Calculated properties

Calculations on BaSrSi8O18 (P312) with r2SCAN+D3(BJ)-ATM (remark: doubtful: it includes the strain energy of another functional's geometry) yield an energy of mixing from BaSi4O9 and SrSi4O9 in the P-6c2 structure of 1.690 meV/atom.